Computed values

With r2SCAN on HSE06 geometries, we obtain for a Cu_Hf center in monoclinic HfO₂ (charge +1, spin 1, about C1 symmetry, nucleus: O with 1 Cu at 1.80 Å and 2 Hf at 2.08 to 2.20 Å, 2.62 Å from the atom with the most spin) (remark: a lower, rearranged state exists; the ground state is unsure; in a test radical the isotropic part was over 25% off the all-electron value) an isotropic ¹⁷O hyperfine coupling a of -3.10 MHz and an axial ¹⁷O hyperfine coupling b (A∥ = a + 2b) of -4.88 MHz.

Calculations on interstitial O in α-quartz SiO2 in P3221 (charge -1, spin 1/2, about C1 symmetry, nucleus: O with 2 Si at 1.70 to 1.82 Å, part of the defect and with the most spin) with r2SCAN on HSE06 geometries (remark: in a test radical the isotropic part was over 25% off the all-electron value) yield an isotropic ¹⁷O hyperfine coupling a of -50.4 MHz and an axial ¹⁷O hyperfine coupling b (A∥ = a + 2b) of -90.5 MHz.